Computed values

- alpha-Sn (001), 11.4 Å film, hydrogen-capped: PW91 surface energy relative to the bulk and H2 molecules 0.505 J/m²
- 4H-Ge (0001), 20.0 Å film, hydrogen-capped: PBE surface energy relative to the bulk and H2 molecules 0.281 J/m²
- Si (110), 5.8 Å film, hydrogen-capped: rSCAN surface energy relative to the bulk and H2 molecules 0.112 J/m²
- ordered Sn0.5Ge0.5 (100) (space group Pmma, no. 51), 6.5 Å film, hydrogen-capped: PBEsol surface energy relative to the bulk and H2 molecules 0.361 J/m²
- ordered Sn0.25Si0.25Ge0.5 (110) (space group I-42d, no. 122), 6.3 Å film, hydrogen-capped: PET-OMat-S (machine-learned potential) surface energy relative to the bulk and H2 molecules 0.243 J/m²
- 2H-SiC (space group P63mc), (10-10) surface, 13.4 Å film, hydrogen-capped: WC (remark: doubtful: it includes the strain energy of another functional's geometry) surface energy relative to the bulk and H2 molecules 0.003 J/m²
- SiGe (space group R-3m), (11-20) surface, 7.9 Å film, hydrogen-capped: PET-OMat-S (machine-learned potential) surface energy relative to the bulk and H2 molecules 0.161 J/m²
- ordered Si0.25Ge0.75 (11-20) (space group P3m1, no. 156), 4.0 Å film, hydrogen-capped: PBE surface energy relative to the bulk and H2 molecules 0.272 J/m²
- Si3Ge2Sn (010) (space group Imm2, no. 44), 6.0 Å film, hydrogen-capped: PBEsol surface energy relative to the bulk and H2 molecules 0.247 J/m²
- SnSi (space group Pmma), (100) surface, 6.4 Å film, hydrogen-capped: PET-OMAD-S (machine-learned potential) surface energy relative to the bulk and H2 molecules 0.277 J/m²
- ordered Sn0.25Si0.75 (11-20) (space group R3m, no. 160), 8.1 Å film, hydrogen-capped: PBE surface energy relative to the bulk and H2 molecules 0.098 J/m²
- SnSi2Ge3 (11-20) (space group P3m1, no. 156), 4.1 Å film, hydrogen-capped: LDA (remark: doubtful: it includes the strain energy of another functional's geometry) surface energy relative to the bulk and H2 molecules 0.095 J/m²
- ordered Ge0.25Si0.75 (11-20) (space group P3m1, no. 156), 15.6 Å film, hydrogen-capped: PBE surface energy relative to the bulk and H2 molecules 0.175 J/m²
- SnGeSi (11-20) (space group P3m1, no. 156), 4.2 Å film, hydrogen-capped: PBE (remark: doubtful: it includes the strain energy of another functional's geometry) surface energy relative to the bulk and H2 molecules 0.152 J/m²
- SnSi5 (010) (space group Imm2, no. 44), 5.9 Å film, hydrogen-capped: PBEsol surface energy relative to the bulk and H2 molecules 0.181 J/m²
- lonsdaleite (C) (space group P63/mmc, no. 194), (10-11) face, 4.8 Å film, hydrogen-capped: PET-MAD-S 1.6+D3(BJ) (machine-learned potential) surface energy relative to the bulk and H2 molecules -0.704 J/m²